formula	symmetry	functional	remark	top zone-centre optical mode [cm⁻¹]
Cd2Hg2ZnTe5	I-4m2	MACE-MPA-0 (machine-learned potential)	without LO-TO splitting	158
Zn7S3SeTe3	R3m	SevenNet-0 (machine-learned potential)	without LO-TO splitting	226